Task: estimate the rev-vdW-DF2 result for the Ir_Si defect 4.9 Å beneath the Ni/Si-terminated (111) surface of NiSi (lattice constants ordered b < a < c).
Answer: h_Ir above the clean-surface top atomic plane -4.55 angstrom, deviation of the iridium atom from the regular lattice position 0.48 angstrom, shortest d(Ir–Si) 2.47 angstrom, shortest d(Ir–Ni) 2.47 angstrom, partial charge on Ir from Bader analysis -0.72 e and largest atomic displacement in the host lattice 0.58 angstrom

Task: estimate the HSE06 ΔSCF on r²SCAN+rVV10 geometries result for a C atom (bonded to H and 2 C, and to N of the surface; C-C 1.46 to 1.57 Å, C-surface N 1.54 Å) of intact adsorbed aniline on β-Si₃N₄ (0001) surface without adsorbates (adsorbed at a surface density of 0.67 × 10¹⁴ per cm²) (remark: its lab check passed, but had no case like this; the surface is metastable, as it has a lower form).
Answer: EB(C 1s) (adsorbate-free surface E_vac = 0, calibrated to one experimental line) 292.16 eV

Task: estimate the PBEsol + Boltzmann transport with a constant mean free path result for Rb₂Zn₅Sb₄ (Cmcm, no. 63) (after r2SCAN structural relaxation, unit cell with b < a < c) (remark: not checked against measurements; without dispersion, so weakly bound layers or chains may lie too far apart; its Fermi surface is small, so slight doping could change this greatly; it has a gap, or nearly one, in some functional, so may be no metal).
Answer: transverse Lorentz-force magnetoresistance Δρ/ρ (mean over three axes, B × MFP = 100 T nm) 4.2 %, transverse Lorentz-force magnetoresistance Δρ/ρ (mean over three axes, B × MFP = 1000 T nm) 160 %, three-axis-averaged longitudinal orbital magnetoresistance at Bλ = 100 T·nm 0.46 % and three-axis-averaged longitudinal orbital magnetoresistance at Bλ = 1000 T·nm 3.2 %

Task: estimate the HSE06-D3(BJ)//r²SCAN+rVV10 with a ωB97M-V cluster correction result for the reaction NH3(g) → NH2* + H* (dissociative adsorption) at the two atoms of the upper terrace's last dimer (bare Si and bare Si) on otherwise H-passivated Si(001)-2×1 surface with rebonded SB steps (4.73 nm² slab cell) (remark: r2SCAN+rVV10 missed its lab check on barriers).
Answer: barrier height referenced to the adsorbed state 0.91 eV, apparent activation energy (TS relative to the separated reactants) -0.42 eV and reverse barrier height Eb,rev 2.02 eV

Task: estimate the PBEsol ΔSCF on r²SCAN+rVV10 geometries result for a surface N atom (bonded to H and 3 Al; level with the adsorbate-free surface's top heavy atom) beside reacted HBr (split into Br (on Al) and H (on N)) on clean AlN(101̄0) surface (adsorbed at a surface density of 1.08 × 10¹⁴ per cm²) (remark: its lab check passed, but had no case like this; other products may be lower).
Answer: EB(N 1s) (adsorbate-free surface E_vac = 0, calibrated to one experimental line) 402.37 eV and ΔBE(N 1s) vs. the substrate peak 1.02 eV

Q: What does DFT-LDA give for a 5-layer stack of MoS2 in AbA BcB CaC AcA CbC stacking (sites lettered from the bottom, anions in capitals) (remark: not checked against measurements)?
A: The VBM relative to the vacuum level above is -5.523 eV and the E_CBM − E_vac (top side) is -4.735 eV.

Q: What does PBEsol ΔSCF on r²SCAN+rVV10 geometries give for a surface Ir atom (bonded to 9 Ir, and to Sn of the adsorbate; 0.1 Å above the adsorbate-free surface's top heavy atom) beside reacted Sn(NMe2)4 (split into C6H18N3Sn (on Ir) and C2H6N (on Ir)) on pristine Ir(111) (adsorbed at a surface density of 0.98 × 10¹⁴ per cm²) (remark: its lab check passed, but had no case like this; other products may be lower)?
A: The binding energy of the Ir 4f7/2 photoemission line (zero at the Fermi level, calibrated using one measured line) is 60.52 eV and the ΔBE(Ir 4f7/2) vs. the substrate peak is -0.29 eV.

Q: What does r²SCAN + a Boltzmann size-effect model give for epsilon-Ti₂N (P4₂/mnm, no. 136) ((111)-oriented single crystal, current in the (111) plane at 90° to [101̄], completely diffuse boundary scattering at the surfaces) (remark: not checked against measurements; its bulk resistivity comes from a calculation that missed its lab check)?
A: The ρ_film (5 nm, 295 K) is 55.0 μΩ·cm, the ρ_film (10 nm, 295 K) is 44.0 μΩ·cm and the ρ_film (20 nm, 295 K) is 38.5 μΩ·cm.

Task: estimate the DFT (PBEsol) result for gadolinium- and silicon-doped Pca2_1 HfO₂ with the two dopants on 12.5% and 6.25% of the cation sites respectively and 3.12% of the O sites vacant for charge compensation (no applied stress, random alloy modelled by one Hf₂₆Gd₄Si₂O₆₂ SQS, single-domain, axis convention: 1 the longest axis, 3 parallel to P on the fluorite-referenced branch) (remark: not checked against measurements; the polar phase is strongly distorted).
Answer: d31 -119.0 pm/V, d32 -29.1 pm/V, d15 6.8 pm/V and d24 -21.0 pm/V

Q: What does r²SCAN+rVV10 give for wurtzite AlN with Sc on 45.8% of the cation sites (stress-free, one quasi-random Al26Sc22N48 cell, single domain) (remark: uncertain, as one strain is very soft; functionals disagree widely)?
A: The d33 is 73.4 pm/V.

Q: What does r²SCAN+rVV10 give for t-BaTiO₃(001) (space group P4mm) between TiC(001) electrodes in short circuit (16 cation planes thick, ending in TiO2 below and BaO above, rock-salt TiC strained to fit the film, abrupt single-domain model, polarized away from the top interface, planes counted from the interface that the polarization points away from) (remark: not checked against measurements; the electrode is strained by up to 8.2%)?
A: The out-of-plane polar displacement of cations relative to anions in cation layer 1 is 0.29 angstrom, the out-of-plane polar displacement of cations relative to anions in cation layer 2 is 0.14 angstrom, the out-of-plane polar displacement of cations relative to anions in cation layer 3 is 0.15 angstrom, the out-of-plane polar displacement of cations relative to anions in cation layer 4 is 0.15 angstrom, the out-of-plane polar displacement of cations relative to anions in cation layer 5 is 0.13 angstrom and the out-of-plane polar displacement of cations relative to anions in cation layer 6 is 0.14 angstrom.

Task: estimate the r²SCAN with semicore states result for an O atom (bonded to 2 In and 1 Zn at 1.93 to 2.09 Å) in amorphous In-Ga-Zn oxide (In:Ga:Zn = 3:1:2) (defect-free, quenched sample 2) (remark: such values missed their lab check; a learned potential made the glass).
Answer: ¹⁷O NMR quadrupolar coupling parameter C_Q 5.15 MHz